r2SCAN+rVV10 gives Al3CuP2Se2 (No. 115) a density ρ of 3.63 g/cm³, an energy above the lowest-energy combination of other phases of 6 meV/atom and an atomization energy per atom of 4.21 eV atom⁻¹.

PBEsol+DMFT at 600 K with no U on the anions, paramagnetic, from the conductivity under 0.5 eV predicts that Fe3O5 (No. 15) (double counting: following, bands: pbesol, kelvin: 600, wavelength: 633) (remark: as a metal, which may be false) has a DMFT plasma frequency from the optical conductivity below 0.5 eV of 1.50 eV.